Relaxed structures from a DFT study of interstitial H near the interface of GeO2 on Ge(110)

They can include metastable forms and reference structures, such as a clean host or a free molecule. Learned potentials proposed many of the starting structures, and made any amorphous part.

A periodic cell (Ge127H5O71, charge +1), relaxed in r2SCAN:
203
Lattice="11.3532 0 0 0 12.0419 0 -0.2367 0.3268 27.2834" pbc="T T T"
Ge 2.794 2.1 0.693
Ge 8.457 6.107 0.742
Ge 7.127 0.068 0.834
Ge 2.634 6.134 0.786
Ge 2.666 10.045 0.763
Ge 8.431 10.054 0.778
Ge 1.365 0.12 0.853
Ge 7.182 4.013 0.932
Ge 1.325 4.055 0.93
Ge 1.194 8.096 1.011
Ge 7.03 8.088 1.018
Ge 8.549 1.992 1.139
Ge 4.254 2.101 2.712
Ge 5.617 0.061 2.779
Ge 4.216 6.097 2.753
Ge 9.861 6.1 2.821
Ge 4.17 10.095 2.787
Ge 9.816 10.112 2.83
Ge 5.676 4.1 2.866
Ge 11.324 12.072 2.898
Ge 11.314 4.113 2.96
Ge 5.622 8.101 2.985
Ge 11.24 8.122 3.027
Ge 9.977 2.07 3.057
Ge 7.009 0.069 4.828
Ge 2.812 2.083 4.757
Ge 2.821 6.1 4.816
Ge 2.815 10.098 4.848
Ge 8.437 2.075 4.942
Ge 1.413 4.1 4.908
Ge 7.038 4.097 4.9
Ge 8.456 6.097 4.861
Ge 1.389 8.1 4.936
Ge 8.443 10.125 4.859
Ge 1.409 12.097 4.874
Ge 7.04 8.104 4.969
Ge 5.615 0.085 6.839
Ge 4.197 2.089 6.809
Ge 9.895 2.085 6.904
Ge -0.042 4.099 6.892
Ge 5.622 4.095 6.888
Ge 4.22 6.108 6.856
Ge 9.889 6.1 6.874
Ge -0.049 8.107 6.91
Ge 4.218 10.105 6.866
Ge 9.884 10.113 6.851
Ge -0.043 12.12 6.867
Ge 5.638 8.106 6.97
Ge 2.766 2.094 8.818
Ge 7.065 12.128 8.819
Ge 8.48 2.094 8.891
Ge 1.367 4.115 8.898
Ge 7.061 4.098 8.878
Ge 2.791 6.113 8.861
Ge 8.484 6.104 8.909
Ge 1.361 8.101 8.905
Ge 2.777 10.111 8.856
Ge 8.471 10.112 8.865
Ge 1.36 12.12 8.878
Ge 7.06 8.099 8.972
Ge 4.207 2.092 10.8
Ge 5.616 4.1 10.848
Ge 4.234 10.105 10.825
Ge 5.622 12.126 10.786
Ge 9.909 2.126 10.88
Ge -0.043 4.133 10.914
Ge 4.205 6.1 10.877
Ge -0.034 8.114 10.922
Ge 9.889 10.1 10.863
Ge -0.064 12.123 10.888
Ge 9.856 6.121 10.967
Ge 5.633 8.102 10.991
Ge 7.148 12.138 12.686
Ge 2.777 2.071 12.791
Ge 8.456 2.137 12.836
Ge 1.405 12.085 12.85
Ge 1.366 4.084 12.924
Ge 6.939 4.102 12.9
Ge 2.798 6.104 12.894
Ge 1.452 8.145 12.889
Ge 2.904 10.149 12.856
Ge 8.475 10.082 12.857
Ge 8.37 6.113 12.983
Ge 6.976 8.147 13.092
Ge 5.855 0.263 14.691
Ge 4.182 2.034 14.785
Ge 9.858 1.968 14.83
Ge -0.04 8.088 14.825
Ge 9.875 10.046 14.844
Ge -0.075 12.017 14.801
Ge 11.201 4.024 14.885
Ge 5.44 4.138 14.89
Ge 9.902 6.095 14.917
Ge 4.362 10.374 14.858
Ge 4.138 6.236 14.967
Ge 5.51 8.252 15.201
O 7.042 0.35 16.059
O 3.041 1.636 16.102
O 6.755 3.95 16.084
H 8.982 10.026 16.084
O 3.133 10.693 16.091
O 2.982 6.204 16.324
O 0.858 4.089 16.357
O 0.819 8.174 16.386
O 0.756 11.915 16.373
O 9.064 6.382 16.477
Ge 8.446 1.253 16.681
Ge 2.447 12.158 16.738
O 6.138 8.149 16.877
H 6.359 11.433 17.184
Ge 2.028 7.311 17.276
O 5.643 10.9 17.593
O 11.18 1.918 17.74
O 9.222 12.081 17.738
Ge 6.877 3.706 17.809
Ge 0.246 3.588 17.915
O 7.944 2.35 17.964
Ge 9.12 5.813 18.126
O 2.978 8.536 18.062
Ge 6.119 9.346 18.188
O 2.723 0.255 18.448
O 10.208 4.498 18.412
O 5.357 3.239 18.541
O 7.532 5.159 18.515
O 1.263 6.362 18.529
Ge 10.431 0.733 18.796
O 7.744 9.286 18.845
O 1.501 3.638 19.113
O 9.478 7.09 19.274
O 0.131 11.528 19.413
O 3.783 5.326 19.487
Ge 2.038 5.216 19.608
O 5.11 9.116 19.597
Ge 3.399 8.903 19.717
Ge 1.823 11.72 19.823
Ge 4.749 3.966 20.007
Ge 8.265 8.109 20.015
O 9.895 1.712 20.134
O 2.451 10.201 20.383
O 6.899 7.118 20.461
O 3.184 7.654 20.911
O 3.65 3.079 21.014
O 6.153 4.347 20.968
O 1.943 0.82 21.136
O 7.555 0.637 21.244
O 1.43 5.519 21.212
O 8.79 8.938 21.475
O 4.689 0.491 21.609
Ge 9.001 1.552 21.595
Ge 6.661 5.868 21.626
Ge 3.342 1.578 21.831
Ge 1.979 6.991 21.961
O 8.606 3.147 22.116
O 0.619 8.057 22.217
O 6.276 10.353 22.184
Ge 6.249 12.107 22.247
O 5.316 6.436 22.602
O 8.062 5.698 22.674
Ge 7.699 9.488 22.741
O 10.05 0.905 22.828
O 0.092 10.598 23.358
O 2.887 1.864 23.501
Ge 8.629 4.236 23.454
O 2.683 6.482 23.483
Ge 0.261 8.911 23.686
O 8.541 10.663 23.697
O 7.197 8.229 23.821
Ge 10.027 11.524 23.792
O 6.46 0.733 23.858
Ge 5.724 7.322 24.034
O 10.228 4.544 24.097
O 4.655 3.811 24.345
O 10.136 8.277 24.426
O 4.424 8.387 24.569
O 7.528 3.761 24.739
Ge 3.131 3.052 24.754
O 1.875 4.289 24.819
O 1.537 8.63 24.882
Ge 2.063 6.942 25.028
H 4.054 12.304 24.953
O 0.193 2.267 25.122
Ge 0.158 4.067 25.182
Ge 5.528 12.188 25.234
Ge 5.994 4.437 25.271
O 6.096 6.177 25.294
O 0.428 6.228 25.419
O 10.097 11.91 25.499
O 6.011 10.513 25.559
Ge 10.421 7.328 25.867
Ge 4.762 9.367 25.989
Ge 10.972 1.127 26.315
O 3.24 2.262 26.319
O 9.057 6.413 26.417
O 3.092 6.617 26.391
O 3.391 10.305 26.536
O 6.069 1.008 26.654
H 9.066 10.294 26.821
O 5.73 4.032 26.943
O -0.235 4.235 26.935
O 9.598 2.253 27.013
H 10.116 3.142 27.064
O 5.369 8.308 27.217
O 10.913 8.395 27.156

A periodic cell (Ge127H5O71, charge +1), relaxed in r2SCAN:
203
Lattice="11.3532 0 0 0 12.0419 0 -0.2367 0.3268 27.2834" pbc="T T T"
H 7.79 5.105 0.639
Ge 2.758 2.111 0.659
Ge 2.603 6.189 0.728
Ge 1.334 0.133 0.839
Ge 1.321 4.087 0.835
Ge 8.685 6.469 0.759
Ge 2.666 10.09 0.792
Ge 8.417 10.165 0.787
Ge 7.043 0.109 0.915
Ge 8.698 1.863 0.938
Ge 7.007 3.639 0.903
Ge 1.192 8.164 1.025
Ge 7.015 8.22 1.047
Ge 4.176 2.091 2.721
Ge 4.194 6.123 2.695
Ge 5.563 0.075 2.842
Ge 4.146 10.107 2.813
Ge 9.817 10.163 2.836
Ge -0.001 0.059 2.903
Ge 0.026 4.124 2.91
Ge 5.606 4.083 2.875
Ge 9.951 6.124 2.872
Ge 10.006 2.106 2.954
Ge 5.603 8.12 3.003
Ge 11.261 8.185 3.049
Ge 7.008 0.094 4.84
Ge 2.789 2.093 4.786
Ge 2.832 6.114 4.796
Ge 8.449 6.115 4.846
Ge 1.397 0.066 4.899
Ge 8.454 2.091 4.856
Ge 1.413 4.119 4.904
Ge 7.041 4.102 4.867
Ge 2.811 10.117 4.874
Ge 8.441 10.151 4.861
Ge 1.4 8.116 4.957
Ge 7.044 8.127 4.969
Ge 4.202 2.102 6.816
Ge 4.225 6.117 6.842
Ge -0.053 0.089 6.878
Ge 5.624 0.103 6.856
Ge 9.891 2.101 6.856
Ge -0.044 4.113 6.882
Ge 5.631 4.106 6.872
Ge 9.882 6.108 6.87
Ge -0.053 8.113 6.919
Ge 4.228 10.121 6.875
Ge 9.881 10.123 6.857
Ge 5.642 8.116 6.973
Ge 2.769 2.102 8.825
Ge 7.072 12.137 8.831
Ge 8.486 2.104 8.862
Ge 1.367 4.122 8.892
Ge 7.064 4.103 8.871
Ge 2.796 6.117 8.852
Ge 8.486 6.11 8.911
Ge 1.364 8.105 8.911
Ge 2.779 10.118 8.858
Ge 8.473 10.116 8.872
Ge 1.361 12.128 8.882
Ge 7.063 8.104 8.977
Ge 4.21 2.094 10.809
Ge 5.62 4.101 10.846
Ge 4.238 10.106 10.825
Ge 5.626 12.127 10.795
Ge 9.914 2.129 10.86
Ge -0.039 4.136 10.912
Ge 4.209 6.1 10.872
Ge -0.025 8.115 10.933
Ge 9.896 10.101 10.868
Ge -0.058 12.126 10.892
Ge 9.86 6.123 10.971
Ge 5.636 8.103 10.995
Ge 7.154 12.132 12.694
Ge 2.781 2.072 12.802
Ge 8.458 2.133 12.818
Ge 1.419 12.08 12.85
Ge 1.367 4.083 12.926
Ge 6.942 4.099 12.901
Ge 2.804 6.101 12.892
Ge 1.461 8.143 12.901
Ge 2.918 10.144 12.859
Ge 8.484 10.077 12.864
Ge 8.373 6.111 12.988
Ge 6.979 8.144 13.099
Ge 5.863 0.262 14.702
Ge 9.863 1.949 14.807
Ge 4.188 2.029 14.797
Ge -0.031 8.075 14.841
Ge -0.059 12.01 14.797
Ge 11.193 4.011 14.882
Ge 5.447 4.132 14.899
Ge 9.905 6.086 14.925
Ge 9.89 10.039 14.851
Ge 4.372 10.368 14.867
Ge 4.143 6.228 14.967
Ge 5.513 8.244 15.216
O 7.029 0.374 16.084
O 3.074 1.625 16.134
O 6.761 3.962 16.094
H 8.994 10.031 16.089
O 3.111 10.683 16.066
O 2.971 6.187 16.309
O 0.84 4.066 16.358
O 0.807 8.143 16.415
O 0.761 11.945 16.376
O 9.078 6.363 16.491
Ge 8.47 1.239 16.673
Ge 2.455 12.146 16.748
O 6.138 8.135 16.894
H 6.344 11.431 17.203
Ge 2.036 7.287 17.288
O 5.62 10.876 17.567
O 9.212 12.061 17.747
O 11.126 1.918 17.759
Ge 6.921 3.702 17.814
O 8.032 2.381 17.937
Ge 0.239 3.575 17.924
O 2.997 8.516 18.058
Ge 9.143 5.823 18.15
Ge 6.11 9.339 18.2
O 10.256 4.537 18.47
O 7.559 5.154 18.534
O 2.733 12.245 18.458
O 5.438 3.179 18.578
O 1.305 6.332 18.555
Ge 10.41 0.715 18.82
O 7.732 9.303 18.863
O 1.538 3.589 19.075
O 9.485 7.125 19.274
O 3.836 5.272 19.438
O 0.127 11.507 19.397
Ge 2.095 5.153 19.589
O 5.102 9.122 19.611
Ge 3.394 8.874 19.724
Ge 1.813 11.685 19.829
Ge 4.795 3.93 20.016
Ge 8.263 8.125 20.03
O 9.89 1.659 20.186
O 6.912 7.101 20.446
O 2.421 10.156 20.391
O 3.197 7.601 20.893
O 3.669 3.04 20.988
O 6.157 4.348 21.018
O 1.937 0.797 21.129
O 1.536 5.4 21.22
O 7.53 0.67 21.312
O 8.777 8.94 21.499
O 4.673 0.46 21.648
Ge 8.989 1.566 21.65
Ge 6.672 5.882 21.64
Ge 3.333 1.558 21.831
Ge 2.013 6.904 21.95
O 8.626 3.191 22.107
O 0.59 7.901 22.133
O 6.275 10.36 22.242
Ge 6.234 12.114 22.314
O 5.337 6.488 22.608
O 8.058 5.718 22.711
Ge 7.719 9.516 22.784
O 10.003 0.988 22.947
O 0.021 10.556 22.928
O 2.855 1.864 23.488
Ge 8.603 4.238 23.48
O 2.698 6.479 23.504
Ge 0.284 8.942 23.486
O 8.55 10.745 23.68
Ge 10.114 11.489 23.713
O 6.399 0.77 23.92
O 7.229 8.262 23.882
Ge 5.75 7.353 24.05
O 10.181 4.516 24.186
O 4.546 3.882 24.302
O 10.18 8.428 24.361
O 4.444 8.423 24.565
Ge 3.045 3.073 24.73
O 7.439 3.747 24.708
O 1.592 8.79 24.674
O 1.744 4.255 24.808
Ge 2.077 7.108 24.992
H 3.993 12.291 24.986
O 0.203 2.122 25.151
Ge 0.064 3.874 25.235
Ge 5.913 4.449 25.214
O 6.08 6.18 25.299
Ge 5.465 12.214 25.289
O 10.535 11.595 25.4
O 0.484 6.432 25.475
O 6 10.552 25.603
Ge 10.501 7.53 25.822
Ge 4.766 9.38 26.002
Ge 10.88 1.003 26.327
O 3.227 2.287 26.296
O 9.106 6.653 26.396
O 3.102 6.799 26.372
O 3.388 10.288 26.568
O 5.942 1.022 26.744
O 9.333 1.78 26.732
H 9.021 10.443 26.802
O 5.599 4.022 26.885
O 11.094 4.247 26.932
O 5.426 8.306 27.196
O 10.917 8.583 27.163

A periodic cell (Ge127H5O71, charge +1), relaxed in r2SCAN:
203
Lattice="11.3532 0 0 0 12.0419 0 -0.2367 0.3268 27.2834" pbc="T T T"
Ge 2.763 2.122 0.674
Ge 1.333 0.142 0.845
Ge 2.614 6.187 0.752
Ge 2.657 10.086 0.806
Ge 8.407 10.136 0.779
Ge 7.045 0.111 0.906
Ge 8.639 1.921 0.942
Ge 7.208 3.93 0.854
Ge 1.322 4.093 0.888
Ge 8.409 6.092 0.854
Ge 7.064 8.135 1.019
Ge 1.184 8.155 1.064
Ge 4.233 2.116 2.696
Ge 4.222 6.111 2.709
Ge 5.575 0.072 2.836
Ge 5.692 4.101 2.816
Ge 4.165 10.1 2.811
Ge 9.809 10.151 2.829
Ge -0.011 0.05 2.906
Ge 9.984 2.087 2.943
Ge -0.008 4.115 2.939
Ge 9.889 6.096 2.857
Ge 5.631 8.109 2.982
Ge 11.215 8.15 3.056
Ge 7.011 0.091 4.84
Ge 2.814 2.099 4.757
Ge 2.836 6.104 4.795
Ge 1.415 0.067 4.881
Ge 8.458 2.089 4.862
Ge 1.416 4.111 4.905
Ge 7.036 4.097 4.869
Ge 8.447 6.1 4.872
Ge 1.391 8.098 4.946
Ge 2.809 10.099 4.861
Ge 8.44 10.144 4.859
Ge 7.048 8.117 4.967
Ge 4.201 2.095 6.808
Ge 4.227 6.111 6.843
Ge 9.891 10.12 6.847
Ge -0.038 0.087 6.866
Ge 5.622 0.095 6.85
Ge 9.897 2.094 6.855
Ge -0.036 4.104 6.887
Ge 5.629 4.097 6.872
Ge 9.892 6.101 6.88
Ge -0.047 8.107 6.918
Ge 4.225 10.111 6.866
Ge 5.643 8.11 6.968
Ge 2.773 2.096 8.82
Ge 7.074 12.13 8.824
Ge 8.491 2.097 8.859
Ge 1.373 4.116 8.894
Ge 7.067 4.097 8.867
Ge 2.8 6.112 8.853
Ge 8.489 6.103 8.912
Ge 1.369 8.1 8.91
Ge 2.783 10.113 8.854
Ge 8.48 10.113 8.863
Ge 1.365 12.123 8.877
Ge 7.069 8.1 8.969
Ge 4.215 2.088 10.802
Ge 5.625 4.095 10.844
Ge 4.244 10.101 10.818
Ge 5.632 12.122 10.791
Ge 9.918 2.125 10.856
Ge -0.035 4.131 10.911
Ge 4.215 6.096 10.871
Ge -0.023 8.11 10.929
Ge 9.9 10.097 10.861
Ge -0.054 12.121 10.887
Ge 9.863 6.117 10.97
Ge 5.642 8.099 10.988
Ge 7.16 12.129 12.69
Ge 2.787 2.066 12.795
Ge 8.464 2.131 12.814
Ge 2.921 10.139 12.85
Ge 1.424 12.075 12.845
Ge 1.374 4.077 12.922
Ge 6.946 4.095 12.9
Ge 2.808 6.096 12.891
Ge 1.464 8.138 12.897
Ge 8.49 10.075 12.857
Ge 8.376 6.107 12.985
Ge 6.985 8.142 13.092
Ge 5.867 0.26 14.695
Ge 9.873 1.944 14.8
Ge 4.192 2.027 14.79
Ge -0.029 8.069 14.835
Ge 9.893 10.034 14.844
Ge -0.053 12.002 14.794
Ge 11.202 4.007 14.877
Ge 5.451 4.131 14.899
Ge 9.909 6.078 14.919
Ge 4.376 10.367 14.854
Ge 4.15 6.231 14.966
Ge 5.521 8.246 15.204
O 7.029 0.372 16.084
O 3.075 1.625 16.126
O 6.761 3.962 16.1
H 8.996 10.024 16.083
O 3.117 10.681 16.058
O 2.996 6.201 16.326
O 0.847 4.077 16.356
O 0.802 8.132 16.413
O 0.765 11.938 16.375
O 9.087 6.344 16.491
Ge 8.476 1.235 16.662
Ge 2.461 12.144 16.74
O 6.143 8.142 16.886
H 6.34 11.439 17.196
Ge 2.041 7.297 17.288
O 5.621 10.887 17.576
O 9.227 12.057 17.731
O 11.151 1.919 17.757
Ge 6.933 3.696 17.815
O 8.045 2.374 17.932
Ge 0.26 3.577 17.923
O 2.974 8.548 18.061
Ge 9.16 5.813 18.152
Ge 6.113 9.345 18.19
O 10.283 4.538 18.489
O 7.579 5.141 18.545
O 2.746 12.247 18.45
O 5.456 3.175 18.595
O 1.325 6.34 18.562
Ge 10.429 0.705 18.799
O 7.738 9.314 18.851
O 1.568 3.593 19.065
O 9.496 7.126 19.267
O 0.144 11.499 19.387
O 3.862 5.284 19.454
Ge 2.118 5.158 19.586
O 5.108 9.11 19.602
Ge 3.397 8.889 19.722
Ge 1.827 11.696 19.824
Ge 4.816 3.934 20.026
Ge 8.274 8.133 20.009
O 9.903 1.635 20.17
O 6.918 7.113 20.424
O 2.449 10.18 20.408
O 3.19 7.618 20.893
O 3.68 3.065 21.004
O 6.18 4.35 21.035
O 1.933 0.823 21.115
O 1.544 5.402 21.216
O 7.494 0.822 21.349
O 8.785 8.947 21.483
Ge 9.026 1.599 21.645
Ge 6.671 5.906 21.625
O 4.664 0.478 21.652
Ge 3.326 1.578 21.829
Ge 2.013 6.907 21.944
O 8.859 3.27 22.082
O 0.58 7.895 22.139
O 6.302 10.414 22.177
Ge 6.229 12.162 22.323
O 5.331 6.514 22.583
O 8.059 5.748 22.701
Ge 7.716 9.546 22.748
O 10.011 0.992 22.947
O 0.018 10.564 22.935
O 2.855 1.882 23.488
Ge 8.563 4.252 23.459
O 2.698 6.49 23.5
Ge 0.284 8.95 23.479
O 8.548 10.758 23.663
Ge 10.111 11.499 23.723
O 7.211 8.3 23.848
O 6.367 0.768 23.947
Ge 5.75 7.367 24.031
O 4.468 3.984 24.333
O 10.175 8.439 24.373
O 9.983 4.604 24.469
O 7.335 3.697 24.581
O 4.426 8.396 24.579
Ge 3.001 3.105 24.723
O 1.668 4.259 24.742
O 1.575 8.798 24.688
Ge 2.114 7.127 24.996
H 3.95 12.266 24.984
O 0.149 2.127 25.147
Ge 5.883 4.464 25.218
O 6.168 6.188 25.25
Ge 0.029 3.867 25.273
Ge 5.42 12.194 25.301
O 10.52 11.603 25.41
O 0.51 6.454 25.484
O 5.974 10.532 25.586
Ge 10.573 7.582 25.83
H 9.244 5.683 25.889
Ge 4.761 9.355 26.022
O 3.194 2.333 26.288
Ge 10.847 1.011 26.354
O 9.176 6.537 26.376
O 3.111 6.784 26.384
O 3.366 10.242 26.575
O 5.874 0.989 26.764
O 9.321 1.817 26.75
H 9.024 10.433 26.803
O 5.696 4.066 26.9
O 11.1 4.274 26.963
O 5.436 8.274 27.193
O 10.867 8.57 27.211

A periodic cell (Ge127H5O71, charge +1), relaxed in r2SCAN:
203
Lattice="11.3532 0 0 0 12.0419 0 -0.2367 0.3268 27.2834" pbc="T T T"
Ge 2.773 2.106 0.664
H 8.227 3.227 0.66
Ge 2.592 6.172 0.734
Ge 8.512 6.281 0.72
Ge 1.314 4.065 0.842
Ge 2.672 10.053 0.793
Ge 8.395 10.173 0.77
Ge 1.383 0.107 0.852
Ge 6.996 0.125 0.872
Ge 6.981 4.367 0.896
Ge 8.807 1.7 0.984
Ge 1.166 8.14 1.009
Ge 7.034 8.197 1.035
Ge 4.204 2.112 2.701
Ge 4.175 6.143 2.723
Ge 5.559 0.082 2.832
Ge 9.874 6.111 2.821
Ge 4.156 10.097 2.808
Ge 9.807 10.154 2.819
Ge 0.008 4.146 2.908
Ge 5.609 4.114 2.903
Ge 0.026 12.066 2.91
Ge 10.063 2.086 2.999
Ge 5.62 8.122 2.996
Ge 11.223 8.153 3.023
Ge 7.011 0.088 4.829
Ge 2.801 2.107 4.766
Ge 2.815 6.124 4.812
Ge 1.424 0.062 4.9
Ge 8.455 2.087 4.858
Ge 1.406 4.124 4.898
Ge 7.052 4.112 4.884
Ge 8.458 6.117 4.852
Ge 1.373 8.116 4.938
Ge 2.814 10.101 4.868
Ge 8.444 10.145 4.854
Ge 7.044 8.121 4.971
Ge 5.62 0.098 6.844
Ge 4.199 2.1 6.809
Ge 4.224 6.116 6.847
Ge -0.045 0.089 6.872
Ge 9.891 2.097 6.858
Ge -0.043 4.109 6.882
Ge 5.63 4.101 6.878
Ge 9.887 6.108 6.874
Ge -0.054 8.116 6.917
Ge 4.228 10.109 6.872
Ge 9.882 10.124 6.852
Ge 5.646 8.111 6.976
Ge 2.77 2.097 8.823
Ge 7.068 12.133 8.824
Ge 8.485 2.098 8.862
Ge 1.368 4.117 8.891
Ge 7.065 4.1 8.873
Ge 2.796 6.113 8.855
Ge 8.488 6.106 8.911
Ge 1.365 8.103 8.908
Ge 2.78 10.114 8.857
Ge 8.474 10.115 8.868
Ge 1.361 12.124 8.881
Ge 7.067 8.1 8.978
Ge 4.21 2.089 10.808
Ge 5.62 4.096 10.848
Ge 4.239 10.1 10.823
Ge 5.626 12.122 10.794
Ge 9.913 2.122 10.859
Ge -0.039 4.129 10.91
Ge 4.209 6.096 10.874
Ge -0.026 8.111 10.931
Ge 9.896 10.096 10.866
Ge -0.057 12.12 10.892
Ge 9.861 6.117 10.971
Ge 5.637 8.098 10.995
Ge 7.153 12.125 12.695
Ge 2.783 2.065 12.802
Ge 8.458 2.126 12.817
Ge 1.421 12.073 12.85
Ge 1.367 4.074 12.923
Ge 6.941 4.092 12.902
Ge 2.802 6.094 12.893
Ge 1.461 8.138 12.9
Ge 2.92 10.137 12.858
Ge 8.484 10.071 12.863
Ge 8.371 6.105 12.986
Ge 6.978 8.138 13.1
Ge 5.863 0.254 14.705
Ge 9.864 1.938 14.805
Ge 4.188 2.021 14.8
Ge -0.032 8.066 14.84
Ge 9.889 10.03 14.85
Ge -0.058 12 14.797
Ge 11.191 4.002 14.875
Ge 5.446 4.126 14.901
Ge 9.904 6.077 14.92
Ge 4.373 10.36 14.868
Ge 4.141 6.221 14.969
Ge 5.514 8.235 15.217
O 7.024 0.366 16.092
O 3.07 1.615 16.133
O 6.765 3.961 16.092
H 8.991 10.023 16.087
O 3.108 10.673 16.064
O 2.976 6.184 16.316
O 0.84 4.064 16.35
O 0.8 8.126 16.417
O 0.759 11.932 16.377
O 9.083 6.352 16.489
Ge 8.472 1.228 16.672
Ge 2.454 12.136 16.749
O 6.133 8.121 16.897
H 6.34 11.416 17.21
Ge 2.033 7.279 17.293
O 5.616 10.86 17.572
O 9.216 12.055 17.749
O 11.13 1.912 17.751
Ge 6.93 3.698 17.81
O 8.044 2.379 17.931
Ge 0.247 3.568 17.917
O 2.98 8.515 18.068
Ge 9.153 5.816 18.15
Ge 6.103 9.322 18.205
O 10.27 4.534 18.475
O 7.569 5.147 18.535
O 2.735 12.233 18.459
O 5.449 3.17 18.575
O 1.31 6.319 18.562
Ge 10.416 0.713 18.817
O 7.727 9.294 18.864
O 1.556 3.574 19.056
O 9.494 7.122 19.269
O 3.85 5.267 19.431
O 0.13 11.504 19.401
Ge 2.11 5.135 19.584
O 5.096 9.095 19.616
Ge 3.385 8.86 19.735
Ge 1.817 11.677 19.833
Ge 4.808 3.924 20.011
Ge 8.272 8.119 20.029
O 9.899 1.664 20.179
O 2.425 10.151 20.402
O 6.926 7.093 20.453
O 3.181 7.59 20.906
O 3.678 3.037 20.982
O 6.17 4.337 21.016
O 1.944 0.793 21.131
O 1.559 5.357 21.22
O 7.553 0.637 21.296
O 8.789 8.94 21.494
O 4.685 0.458 21.622
Ge 9.005 1.541 21.646
Ge 6.683 5.869 21.642
Ge 3.344 1.555 21.822
Ge 2.008 6.865 21.958
O 8.613 3.151 22.127
O 0.558 7.819 22.145
O 6.282 10.349 22.231
Ge 6.242 12.103 22.29
O 5.339 6.472 22.6
O 8.069 5.696 22.71
Ge 7.727 9.512 22.778
O 10.036 0.945 22.923
O -0.004 10.47 22.89
O 2.88 1.86 23.485
Ge 8.607 4.217 23.485
O 2.695 6.449 23.516
Ge 0.243 8.868 23.492
O 8.557 10.729 23.694
Ge 10.136 11.446 23.692
O 6.404 0.757 23.895
O 7.228 8.253 23.863
Ge 5.741 7.359 24.032
O 10.193 4.474 24.178
O 4.567 3.866 24.328
O 10.143 8.352 24.368
O 4.444 8.43 24.555
Ge 3.059 3.063 24.735
O 7.448 3.748 24.726
O 1.559 8.736 24.674
O 1.752 4.237 24.819
Ge 2.043 7.058 25.001
H 3.991 12.27 24.954
O 0.219 2.092 25.133
Ge 0.072 3.845 25.238
Ge 5.927 4.463 25.227
O 6.08 6.196 25.287
Ge 5.462 12.207 25.259
O 10.627 11.534 25.361
O 0.455 6.377 25.494
O 5.997 10.552 25.615
Ge 10.45 7.46 25.842
Ge 4.762 9.374 26.001
Ge 10.973 0.928 26.304
O 3.244 2.282 26.302
O 9.068 6.553 26.396
O 3.087 6.771 26.373
O 3.374 10.277 26.555
O 5.938 1.052 26.694
O 9.399 1.603 26.777
H 9.012 10.451 26.793
O 5.662 4.101 26.927
O 11.089 4.18 26.94
O 10.897 8.547 27.143
O 5.405 8.311 27.211
